Computed values

Q: What does PET-OMat-S (machine-learned potential) give for AlScYN3 (P3m1)?
A: The bulk modulus K is 186 GPa.